DFT results

crystal & system & method & remark & isotropic 14N hyperfine parameter at the most spin-polarized atom in charge state 0 [MHz] \\
\hline
an O vacancy with added N near the interface of amorphous Al2O3 on amorphous InGaZnO4 & 5.1 Å into the amorphous Al2O3 from interface 2 & HSE06 & one site in one model; this method missed its lab check & 17.3 \\